BaAg3CuS3 (space group No. 63) was studied in r²SCAN, where its ρ_calc equals 6.00 g cm⁻³, its energy above the lowest-energy combination of other phases equals -12 meV/atom and its energy of cohesion equals 3.67 eV atom⁻¹.